Task: estimate the r2SCAN+rVV10 result for a free-standing (100) film of 5 cation layers cut from polar orthorhombic (Pca21) Hf0.5Zr0.5O2 (polar axis c, Hf and Zr in alternate planes, bare) (remark: not checked against measurements).
Answer: σ_surf along the 5.04 Å cell vector (tension-positive convention) 1.02 N/m, surface stress σ_s perpendicular to the 5.04 Å cell vector (negative if compressive) 0.93 N/m and unsigned shear surface stress along the cell's 5.04 Å side 0.20 N/m

Task: estimate the r2SCAN+rVV10 result for a free-standing (100) film of 5 cation layers cut from antipolar orthorhombic (Pbca) HfO2 (indexed on a 10.0 × 5.2 × 5.0 Å cell, bare) (remark: not checked against measurements).
Answer: σ_surf along the 5.04 Å cell vector (tension-positive convention) 1.00 N/m, surface stress σ_s perpendicular to the 5.04 Å cell vector (negative if compressive) 1.59 N/m and unsigned shear surface stress along the cell's 5.04 Å side 2.40 N/m